binary-encounter-Bethe (BEB) theory on Hartree-Fock orbitals with an ωB97M-V threshold gives gaseous VH4 (name: vanadium tetrahydride) (remark: not checked against measurements; Hartree-Fock's electronic state may differ from DFT's) a rate coefficient for ionization by electron impact (Maxwell–Boltzmann distribution, k_BT_e = 2 eV) of 1.4e-16 m³/s, a rate coefficient for ionization by electron impact (Maxwell–Boltzmann distribution, k_BT_e = 3 eV) of 1.2e-15 m³/s, a rate coefficient for ionization by electron impact (Maxwell–Boltzmann distribution, k_BT_e = 5 eV) of 8.2e-15 m³/s and a rate coefficient for ionization by electron impact (Maxwell–Boltzmann distribution, k_BT_e = 10 eV) of 4.2e-14 m³/s.
ωB97X-D3(BJ) gives gaseous LuCl2⁻ (singlet, anion of: lutetium dichloride) a net Hirshfeld charge on the Lu atom of -0.11 e and a partial charge per Cl atom (Hirshfeld) of -0.44 e.
DD-RSH-CAM gives bromine replacing arsenic in cubic AlAs (remark: a charge may not be stable) an E(+/2+) - E$_{VBM}$ of 1.70 eV, an E$_{CBM}$ - E(+/2+) of 0.53 eV, an E(0/+) - E$_{VBM}$ of 1.88 eV and an E$_{CBM}$ - E(0/+) of 0.35 eV.
optB88-vdW//rev-vdW-DF2 gives an adlayer of CH3O on Pt(111) (1.29 nm² cell) an average formation energy per adsorbate at a coverage of 0.8 nm⁻², relative to gas-phase CH$_4$, H$_2$O and H$_2$ of 1.51 eV, an average formation energy per adsorbate at a coverage of 3.1 nm⁻², relative to gas-phase CH$_4$, H$_2$O and H$_2$ of 1.49 eV, an average formation energy per adsorbate at a coverage of 4.7 nm⁻², relative to gas-phase CH$_4$, H$_2$O and H$_2$ of 1.49 eV, an average formation energy per adsorbate at a coverage of 6.2 nm⁻², relative to gas-phase CH$_4$, H$_2$O and H$_2$ of 1.49 eV, an average formation energy per adsorbate at a coverage of 7.8 nm⁻², relative to gas-phase CH$_4$, H$_2$O and H$_2$ of 1.56 eV and an average formation energy per adsorbate at a coverage of 8.6 nm⁻², relative to gas-phase CH$_4$, H$_2$O and H$_2$ of 1.64 eV.
RPBE predicts that Mg located at the Σ7 (321)[$\bar{1}$11] symmetrical tilt grain boundary in body-centred cubic Mo (one impurity atom per 0.93 nm²) (remark: only its sign in r2SCAN was checked against measurements) has a Rice-Wang change in cleavage work per impurity atom (negative when embrittling), impurity left in place on cleavage of -0.58 eV.
RPBE//rev-vdW-DF2 gives CH$_3$N* → CH$_2$N* + H* on Ru(0001) an E$_{TS}$ − E$_{IS}$, with the adsorbed reactant as initial state of 0.83 eV.
HSE06 ΔSCF on r2SCAN+rVV10 geometries gives a Zr atom (in C8H26N4Zr; bonded to 4 N, and to 2 O of the surface) of reacted Zr(NMe2)4 (turned into C8H26N4Zr (with H2 from the slab, on O)) on amorphous SiO2 with 4.1 OH per nm² (coverage 0.69 per nm²) (remark: not checked against measurements; one small patch, and a learned potential made the glass; the surface is metastable, as it has a lower form; other products may be lower; less sure for a transition metal in a compound) a core-level Zr 3d5/2 binding-energy shift (relative to Zr bonded to 4 N in gaseous Zr(NMe2)4) of 1.35 eV.
r2SCAN+rVV10 predicts that an unsupported 5-cation-layer (111) slab cleaved from ferroelectric o-ZrO$_2$ (Pca21) (polarization along c, H$_2$O adsorbed on both sides, 1 per side per 46 Å² surface cell) (remark: not checked against measurements; it may have no barrier to the lower form; only metastable) has a mean bond length of oxygen with 2 cation neighbours on the positively polarised face of 2.06 Å, a mean QTAIM charge of O with 2 nearest-neighbour cations at the polarisation's positive face of -1.31 e, a mean bond length of oxygen with 3 cation neighbours on the positively polarised face of 2.14 Å, a mean QTAIM charge of O with 3 nearest-neighbour cations at the polarisation's positive face of -1.33 e, a mean bond length of oxygen with 4 cation neighbours on the positively polarised face of 2.19 Å and a mean QTAIM charge of O with 4 nearest-neighbour cations at the polarisation's positive face of -1.35 e.
r2SCAN predicts that interstitial Mo in wurtzite GaN (P63mc) (net spin 0 μB at charge +4 and 1 μB at charge +3, in a metastable form at charge +3) (remark: a lower electronic state was found; from an extrapolated curve; such barriers missed their lab check, and real ones can be far lower) has a height of the crossing point above the initial-state minimum in the configuration coordinate diagram, electron capture at q = +4 of 0.33 eV.
CCSD(T)//PBE0-D3(BJ) predicts that the gas-phase reaction TeMe → Te + Me (remark: spin-orbit coupling is treated only roughly) has a reaction enthalpy for bond cleavage at 298 K of 224.3 kJ/mol.
r2SCAN predicts that a Zn atom (neighbours O at 1.90, 1.93 and 2.13 Å; nearest metal Ga at 2.75 Å; 1.7 Å from the defect) at an O vacancy (charge +1; the missing O was bonded to 1 In and 2 Zn; nearest metals Zn at 1.7 Å, In at 2.2 Å, Zn at 2.3 Å, Zn at 3.7 Å and In at 4.0 Å) in amorphous InGaZnO4 of low density (5.24 g/cm³) (remark: not checked against measurements; a learned potential made the glass; the isotropic part lacks core polarization; this form is never the stable one in HSE06) has an isotropic ⁶⁷Zn hyperfine coupling constant of 152 MHz, a smallest-magnitude ⁶⁷Zn A-tensor principal component of 143 MHz, an intermediate-magnitude principal component of the zinc-67 hyperfine interaction of 146 MHz and a ⁶⁷Zn hyperfine principal value (largest in magnitude) of 167 MHz.
r2SCAN gives Cr on Si's site in GeSi3 (P-4m2) (an ordered alloy, on the 2g site with 2 Si + 2 Ge neighbours at a mean 2.38 Å) a number of singly occupied orbitals in the 0 charge state of 2, a number of singly occupied orbitals in the -1 charge state of 3, a local magnetic moment on the Cr atom in charge state 0, within its PAW sphere of 2.70 μB and a local magnetic moment on the Cr atom in charge state -1, within its PAW sphere of 2.90 μB.